## Ca₂Pd₄Ga₅ (space group Fmmm)
r²SCAN results
L* value: 78
color coordinate a*: 2
CIE b*: 6
CIELAB chroma: 7

## CaRhIr2Ga4 (space group R-3m)
r²SCAN results
L* value: 79
color coordinate a*: -4
CIE b*: 8
CIELAB chroma: 9

## LaMn₂Al₂C (space group P4/mmm)
r²SCAN results
L* value: 75
color coordinate a*: 3
CIE b*: 1
CIELAB chroma: 3

## ErNiGe₂ (space group Cmcm)
r²SCAN results
L* value: 75
color coordinate a*: 1
CIE b*: 0.00
CIELAB chroma: 1

## ScAgAl (space group P6̄2m)
r²SCAN results
L* value: 80
color coordinate a*: -2
CIE b*: 7
CIELAB chroma: 7

## Sr₄Ag₂O (space group I4/mmm)
r²SCAN results
L* value: 79
color coordinate a*: -15
CIE b*: 44
CIELAB chroma: 47

## LaPd₆In (space group P4/mmm)
r²SCAN results
L* value: 79
color coordinate a*: -1
CIE b*: 3
CIELAB chroma: 3

## LaIrZn₂ (space group Cmcm)
r²SCAN results
L* value: 77
color coordinate a*: 2
CIE b*: 3
CIELAB chroma: 4

## ScNiPdSn (space group F4̄3m)
r²SCAN results
L* value: 72
color coordinate a*: 5
CIE b*: 3
CIELAB chroma: 6

## Y₂Zn₂Si₃ (space group Cmcm)
r²SCAN results
L* value: 79
color coordinate a*: 2
CIE b*: 2
CIELAB chroma: 3

## YRh₄Sn (space group F4̄3m)
r²SCAN results
L* value: 86
color coordinate a*: 1
CIE b*: 10
CIELAB chroma: 10

## Y₈Ga₃Te₄Se (space group R3̄m)
r2SCAN+rVV10 results
L* value: 63
color coordinate a*: 4
CIE b*: -1
CIELAB chroma: 4

## NiPd₂Pt₂ (space group R3̄m)
r²SCAN results
L* value: 86
color coordinate a*: 2
CIE b*: 2
CIELAB chroma: 3

## Y₃ZnN (space group Pm3̄m)
r²SCAN results
L* value: 77
color coordinate a*: -4
CIE b*: 3
CIELAB chroma: 5

## TaPd₅Al (space group P4/mmm)
r²SCAN results
L* value: 82
color coordinate a*: -3
CIE b*: -4
CIELAB chroma: 5

## BaV₂As₂ (space group I4/mmm)
r²SCAN results
L* value: 63
color coordinate a*: -3
CIE b*: -4
CIELAB chroma: 5

## NdCuGe₂ (space group Cmcm)
r²SCAN results
L* value: 80
color coordinate a*: 0.00
CIE b*: 5
CIELAB chroma: 5

## Ca₂IrPd₃Sn₄ (space group P4̄m2)
r²SCAN results
L* value: 82
color coordinate a*: 2
CIE b*: 14
CIELAB chroma: 14

## HfZrFeRu (space group F-43m)
r²SCAN results
L* value: 77
color coordinate a*: -2
CIE b*: 0.00
CIELAB chroma: 2

## Sr3Pt8Ga (space group R3m)
r²SCAN results
L* value: 79
color coordinate a*: -1
CIE b*: 3
CIELAB chroma: 3

## YbGa₂Al₂ (space group I4/mmm)
r²SCAN results
L* value: 79
color coordinate a*: 0.00
CIE b*: -3
CIELAB chroma: 3

## CaRhGa (space group Pnma)
r²SCAN results
L* value: 79
color coordinate a*: 2
CIE b*: 6
CIELAB chroma: 6

## filled skutterudite NdFe₄P₁₂
r²SCAN results
L* value: 74
color coordinate a*: 1
CIE b*: 1
CIELAB chroma: 2

## ScRuSn (space group I4/mmm)
r²SCAN results
L* value: 78
color coordinate a*: -6
CIE b*: 2
CIELAB chroma: 6

## Nb₆MnIn (space group Pm3̄)
r²SCAN results
L* value: 83
color coordinate a*: 0.00
CIE b*: 3
CIELAB chroma: 3

## LaY₂Pt₉ (space group R3̄m)
r²SCAN results
L* value: 83
color coordinate a*: -1
CIE b*: 3
CIELAB chroma: 3

## HfRh (space group Pm-3m)
r²SCAN results
L* value: 65
color coordinate a*: 24
CIE b*: 7
CIELAB chroma: 25

## Ni7SbP2 (space group I4/mmm)
r²SCAN results
L* value: 77
color coordinate a*: 0.00
CIE b*: 6
CIELAB chroma: 6

## ZrTi₃C₂S₂ (space group P3m1)
r²SCAN results
L* value: 72
color coordinate a*: 1
CIE b*: 11
CIELAB chroma: 11

## Ca₂NiAg (space group Amm2)
r²SCAN results
L* value: 81
color coordinate a*: 1
CIE b*: 0.00
CIELAB chroma: 1

## Zr2TaNbGe2 (space group Immm)
r²SCAN results
L* value: 79
color coordinate a*: -3
CIE b*: 6
CIELAB chroma: 7

## Mo₂FeCo₃ (space group P6₃/mmc)
r²SCAN results
L* value: 82
color coordinate a*: 0.00
CIE b*: 0.00
CIELAB chroma: 1